When Mn2S6Ti (space group C2/m, no. 12) is calculated with r2SCAN+rVV10 shifted to the HSE06 gap, the principal refractive index at 589 nm (axis inclined 31° to c) is 3.56, the RI at 589 nm (along b) is 3.87 and the index of refraction at 48° to the a-axis for a wavelength of 589 nm is 4.51. When MgTi3Zn4 (space group Pmmm, no. 47) is calculated with r2SCAN meta-GGA, the worst-axis ρ_0λ is 68.7 ×10⁻¹⁶ Ω m². We ran r2SCAN meta-GGA on Na2CaOsO6 (space group P21/c) and found that its electron effective mass m* is 0.91 mₑ. We ran r2SCAN meta-GGA on CrFe14Zn (space group Cmmm, no. 65) and found that its bare plasma frequency ω_pl is 4.08 eV, its Fermi-surface rms average of v_F is 3.83 ×10⁵ m/s, its product of electrical resistivity ρ and carrier mean free path λ is 13.7 ×10⁻¹⁶ Ω m², its ω_p,min is 3.96 eV, its ħω_p (max) is 4.24 eV and its ρ_0λ along the best axis is 12.5 ×10⁻¹⁶ Ω m². We ran r2SCAN meta-GGA on NbO4Pu (space group C2/c, no. 15) and found that its conduction-band effective mass 18° off the bc-plane normal is 4.3 mₑ, its m_e* along b is 6.1 mₑ and its electron mass 18° off the c-axis is 7.8 mₑ. When Cu6F11MgO (space group P1, no. 1) is calculated with r2SCAN+U, the n(Cu 3d) per atom summed over filled states is 9.2, the occupied Cu 3d band center relative to the valence band maximum is -3.99 eV, the n(O 2p) per atom summed over filled states is 5.1, the occupied O 2p band center relative to the valence band maximum is -3.31 eV, the n(F 2p) per atom summed over filled states is 5.7 and the occupied F 2p band center relative to the valence band maximum is -5.32 eV. When CeCuLiS3 (space group P2_1/m, no. 11) is calculated with r2SCAN meta-GGA, the mean atomic volume is 19.1 Å^3/atom. When BaAu2Sn (space group R-3m) is calculated with r2SCAN meta-GGA, the n(Sn 5p) per atom summed over filled states is 3.3 and the normalized first moment of the occupied Sn 5p projected density of states about E_F is -2.84 eV. We ran r2SCAN meta-GGA on NNbO2Sr (space group P4mm, no. 99) and found that its absolute value of the nuclear quadrupole coupling constant of niobium is 36.6 MHz, its frequency of the uppermost Nb NQR line is 6.10 MHz, its principal EFG component V_zz at the O site is 2.26 ×10²¹ V/m², its EFG asymmetry (O) is 0.94, its absolute value of the nuclear quadrupole coupling constant of oxygen is 1.40 MHz and its frequency of the uppermost O NQR line is 0.374 MHz. When B2Li2S5 (space group Cmcm, no. 63) is calculated with r2SCAN+SOC, the hole-band spin splitting is 0.00 meV, the valence-band spin-splitting strength α_v is 0.00 eV Å, the spin splitting of the conduction band is 0.00 meV and the spin-splitting coefficient α for conduction electrons is 0.00 eV Å. When Ga2In3Sn2 (space group C2/m, no. 12) is calculated with r2SCAN meta-GGA, the mean atomic volume is 24.9 Å^3/atom. We ran HSE06 hybrid DFT on NiPd2F8 (space group C2/m) and found that its computed lowest direct bandgap is 2.64 eV. When DyMnO3 (space group Pnma, no. 62) is calculated with r2SCAN+U, the average Bader charge of Dy is 2.20 e, the average Bader charge of Mn is 1.80 e and the average Bader charge of O is -1.33 e. When Tl2PdI2Br2 (space group Pmm2) is calculated with r2SCAN+rVV10, the energy above the convex hull is 57 meV per atom, the cohesive energy is 2.75 eV atom⁻¹, the crystal density is 6.06 g cm⁻³ and the energy of formation including the spin-orbit interaction is -0.551 eV atom⁻¹. We ran r2SCAN meta-GGA on RbSbB2O6 (space group Cc) and found that its n(Rb 4p) per atom summed over filled states is 6.0, its occupied Rb 4p band center relative to the valence band maximum is -8.17 eV, its n(Sb 5s) per atom summed over filled states is 0.7, its occupied Sb 5s band center relative to the valence band maximum is -8.83 eV, its n(Sb 5p) per atom summed over filled states is 1.1 and its occupied Sb 5p band center relative to the valence band maximum is -5.43 eV. We ran r2SCAN meta-GGA on CSbSc4Si (space group Cmcm, no. 63) and found that its unscreened Drude ħω_p is 2.24 eV, its minimum unscreened plasma energy over polarizations is 2.15 eV, its lowest plasmon energy is 15.43 eV, its percentage of solar radiation absorbed by an opaque slab is 56 %, its T_vis of a 10 nm film is 30 % and its width of the energy range where the principal components of Re ε differ in sign is 0.00 eV.